Zr2TiSnO8 (P2), electrons
functional: HSE06 with spin–orbit coupling
Seebeck coefficient S at room temperature and doping concentration 1e+18 cm⁻³: -675 μV/K
Seebeck coefficient S at room temperature and doping concentration 1e+19 cm⁻³: -477 μV/K
Seebeck coefficient S at room temperature and doping concentration 1e+20 cm⁻³: -282 μV/K
Seebeck coefficient S at room temperature and doping concentration 1e+21 cm⁻³: -108 μV/K

CaMg$_{2}$S$_{3}$O$_{12}$ (No. 176), n-type conduction
functional: r²SCAN with spin–orbit coupling
Seebeck coefficient S at room temperature and doping concentration 1e+18 cm⁻³: -444 μV/K
Seebeck coefficient S at room temperature and doping concentration 1e+19 cm⁻³: -250 μV/K
Seebeck coefficient S at room temperature and doping concentration 1e+20 cm⁻³: -90 μV/K
Seebeck coefficient S at room temperature and doping concentration 1e+21 cm⁻³: -19 μV/K

beta-Ga2Se3 (Cc), electrons
functional: HSE06 with spin–orbit coupling
Seebeck coefficient S at room temperature and doping concentration 1e+18 cm⁻³: -278 μV/K
Seebeck coefficient S at room temperature and doping concentration 1e+19 cm⁻³: -110 μV/K
Seebeck coefficient S at room temperature and doping concentration 1e+20 cm⁻³: -54 μV/K

BiP$_{5}$ (No. 11), free holes
functional: HSE06 with spin–orbit coupling
Seebeck coefficient S at room temperature and doping concentration 1e+18 cm⁻³: -20 μV/K
Seebeck coefficient S at room temperature and doping concentration 1e+19 cm⁻³: -12 μV/K
Seebeck coefficient S at room temperature and doping concentration 1e+20 cm⁻³: 52 μV/K
Seebeck coefficient S at room temperature and doping concentration 1e+21 cm⁻³: 16 μV/K